Calculated properties

At the r2SCAN meta-GGA level, SrPb3Zr4Se12 [Pm] (remark: doubtful: the cell and its end members may not have kept one structure) shows an energy of mixing from SrZrSe3 and PbZrSe3 in the Pnma structure of 13.49 meV/atom.